First-principles data

*SiCl$_4$ → *SiCl$_3$ + *Cl on C54-TiSi$_2$(111) (Si-terminated); r²SCAN+rVV10//rev-vdW-DF2 (remark: not checked against measurements); Δ$_r$E for separately adsorbed species: -0.60 eV
tetragonal HfO$_2$ in P42/nmc with non-compensating O vacancies at 1.56% of the O sites, in-plane lattice fixed to that of the (111)-oriented polar phase under 0% biaxial strain, own lowest-energy orientation, Hf$_{32}$O$_{63}$ supercell; r²SCAN+rVV10; mean Z* of Hf: 5.23 e; mean Z* of O: -2.66 e
TiO$_2$:Be,F (α-PbO$_2$ structure, 1 Be_Ti and 2 F_O per cell of 8 f.u.), fully optimized lattice, most stable atomic arrangement found; PBEsol (remark: the same calculation in r2SCAN+rVV10 missed its lab check; the α-PbO2-type cell is partly reconstructed; these methods wrongly put other TiO2 phases below rutile; the α-PbO2-type cell's phonons weren't tested); total energy referenced to the rutile polymorph: -19.2 meV per formula unit
amorphous InGaZnO$_4$, Zn atom (bonded to 5 O; 2.97 Å from the defect) at interstitial H (charge -1; as H on metal; nearest metals Zn at 1.6 Å, Ga at 1.7 Å, Zn at 3.0 Å, Zn at 3.2 Å and Ga at 3.3 Å); r2SCAN (remark: not checked against measurements; a learned potential made the glass; usually not the lowest form at this charge; without the cell's charged background, about 0.2 eV higher per unit of positive charge; with the core hole its sign may differ); initial-state chemical shift of the Zn 1s binding energy from its mean in the defect-free film: -0.39 eV; defect-induced initial-state shift in the Zn 1s binding energy of the same atom: 0.03 eV
V_O–N complex (2 N in place of 2 O next to the vacancy) near the a-SiO$_2$/a-InGaZnO$_4$ interface in model 2, 6.6 angstroms inside the InGaZnO$_4$ (amorphous) from interface 1; r2SCAN (remark: one site in one model; one charge is only metastable; the defect moves or rebonds away from this site; an unsure charge correction; the same calculation in HSE06 missed its lab check); E$_t$ − E$_v$ (+2/+1), a-InGaZnO$_4$: 3.26 eV
B20 rhenium monosilicide, at the r2SCAN equilibrium geometry; LAK; ⟨v$_F$⟩: 3.65 ×10⁵ m/s
Si(100)-(2×1):Cl with one Cl per dimer Si atom, one impact of a neutral 15 eV Ar atom, incident along the normal, aimed at a point 0.1 Å from the highest atom, which is Cl, on a line that passes 0.10 Å from Cl 1.9 Å above the top and 0.67 Å from Si at the top, slab at 0 K, depths below the host's highest atom, negative above it; r²SCAN molecular dynamics (remark: one trajectory, not a mean); nearest-neighbor distance of the projectile at t = 103.6 fs: 3.91 Å; nearest-neighbor distance of the projectile at t = 145.6 fs: 4.02 Å
alpha-quartz SiO2 [P3221], F on O's site next to a vacancy of Si, in its lowest form at each charge; HSE06 (remark: the supercell may bias an open shell's anisotropy; not checked against measurements); minimum principal component of the elastic dipole tensor for q = 0 (positive = expansive): -15.1 eV; P$_2$ (q = 0), elastic dipole tensor eigenvalue with P$_1$ ≤ P$_2$ ≤ P$_3$ (positive for expansion): 4.9 eV; largest eigenvalue of the defect force-dipole tensor at charge 0 (positive when the defect expands the lattice): 9.0 eV
adsorbed H$_2$Se on unpassivated Ge(100) with a p(2×2) buckled-dimer reconstruction, coverage 0.78 per nm², reacted: split into SeH (on Ge) and H (on Ge), 1 Se-H bond opened; RPBE-D3//r²SCAN+rVV10 (remark: the same calculation in r2SCAN+rVV10 missed its lab check; other products may be lower); reactive adsorption energy relative to the gas-phase molecule (negative = exothermic): -1.38 eV
single Mo atom adsorbed on clean TiC(100); RPBE (remark: the same calculation in r2SCAN+rVV10 missed its lab check on metal adatoms); E$_{ads}$ (vs. isolated atom, negative = bound): -3.107 eV
L12 CuAu$_3$; r2SCAN (remark: not checked against measurements); total EPC strength λ: 0.233; transport electron-phonon coupling constant λ$_{tr}$: 0.242; ω$_{log}$: 8.40 meV
Hf$_{0.5}$Zr$_{0.5}$O$_2$ (polar orthorhombic, No. 29) doped with Sc and Ta on 6.25% and 6.25% of the cation sites respectively, σ = 0, one Hf$_{14}$Zr$_{14}$Sc$_2$Ta$_2$O$_{64}$ SQS supercell, coherent polarization reversal with polar/spacer layer exchange; PBEsol (remark: the same calculation in r2SCAN+rVV10 missed its lab check; another path to the same state is lower; real films switch at far lower fields); E$_c$ (intrinsic, max. path slope, forward): 15.3 MV/cm; intrinsic coercive field for backward switching, from the steepest slope of the energy path: 15.2 MV/cm
short-circuited VN(111)/Hf$_{0.5}$Zr$_{0.5}$O$_2$(111)/VN(111) capacitor with a ferroelectric Pca2_1 film and V-terminated electrodes, cation-ordered monodomain film of 6 cation layers, rocksalt VN electrodes strained to the film lattice, sharp interfaces, P relative to cubic fluorite; PBEsol on r²SCAN+rVV10 geometries (remark: the same calculation in r2SCAN+rVV10 missed its lab check; the electrode is strained by up to 6.9%; an electrode reconstructed; includes any change in the interface's bonding); change in electron Schottky barrier height on polarization reversal (P away from minus toward the electrode): 0.09 eV
a-Al$_2$O$_3$ with a surface OH coverage of 7.2 per nm², reaction O-H* + HfI4 → O-HfI3* + HI, at a gas pressure of 10 Pa, in a 1.11 nm² simulation cell; transition-state theory on rev-vdW-DF2//r²SCAN+rVV10 (remark: this method missed its lab check on sticking probabilities; a higher saddle may lie on the way; a lower path may exist; includes a surface proton's move; one patch of a glass that a learned potential made; other bonds change too; the slab has a lower form); log10 of the net rate per site in s⁻¹ at 150 °C, ignoring competing reactions: 3.6; log10 of the net rate per site in s⁻¹ at 250 °C, ignoring competing reactions: 3.9; log10 of the net rate per site in s⁻¹ at 350 °C, ignoring competing reactions: 3.9; log10 of the net rate per site in s⁻¹ at 450 °C, ignoring competing reactions: 3.9
the gas-phase dissociation InCl2(AsH3) → InCl2 + AsH3; PBE0-D3(BJ)//ωB97X-D3(BJ) (remark: not checked against measurements); BDE at 0 K: 0.38 eV
pristine (0001) facet of Ru, ordered monolayer of the carboxylic acid C5H10O2 (R-COOH → RCOO* + ½ H2, R = butyl), molecules packed at 4.54 per nm², 2 to a cell; r²SCAN+rVV10 on rev-vdW-DF2 geometries (remark: not checked against measurements); per-molecule reaction energy ΔE$_r$ (from the uncoated surface and gaseous reactant, ΔE$_r$ < 0 favorable): -1.90 eV; substrate work function before coating: 5.16 eV